First-principles data

formula & space group & method & result \\
\hline
Ti2CuBi3 & P-4m2 & r²SCAN & logarithmic volume derivative of the magnetic moment 3.32; B 84.8 GPa \\
LaAg2Al10 & Fmmm & r²SCAN & elastic constant C$_{11}$ 142 GPa; elastic constant C$_{12}$ 57.6 GPa; elastic constant C$_{13}$ 60.8 GPa; elastic constant C$_{22}$ 157 GPa; elastic constant C$_{23}$ 63.6 GPa; elastic constant C$_{33}$ 116 GPa \\